Calculated properties

We ran r²SCAN on triclinic FeV3Sc4O12 [P-1, #2] and found that its mean distance from Fe to its 6 nearest neighbours is 2.025 Å.